Simulation summary

DD-PBE0 on HSE06 geometries gives a nearest-neighbor O_i–W_Hf pair in ordered Hf0.5Zr0.5O2 [Pc] (polar orthorhombic phase, Hf and Zr in alternate (001) planes, charge -2, spin 1, about C1 symmetry, nucleus: Hf with 7 O at 2.05 to 2.24 Å, 3.5 Å from the atom with the most spin) (remark: hardly checked against measurements for such a metal; the isotropic part lacks core polarization) an isotropic ¹⁷⁷Hf hyperfine coupling a of 11.0 MHz and an axial ¹⁷⁷Hf hyperfine coupling b (A∥ = a + 2b) of 0.42 MHz.
r2SCAN ΔSCF on r2SCAN+rVV10 geometries predicts that a surface Ga atom (bonded to 4 O, and to O of the adsorbate; 2.2 Å below the adsorbate-free surface's top heavy atom) beside the adsorbed product of the step O-HfCl3* + H2O → O-HfCl2(OH)* + HCl (earlier: HfCl4 binds at O-H and loses Cl as HCl) on amorphous InGaZnO4 with 6.9 OH groups/nm² (coverage 0.86 per nm²) (remark: its lab check passed, but had no case like this; one small patch, and a learned potential made the glass; the surface is metastable, as it has a lower form; its calibration, in a metal, may not carry over; the product may have lower forms) has a core-level Ga 2p3/2 binding energy (from the vacuum level of the adsorbate-free surface, calibrated to one measured line) of 1121.94 eV.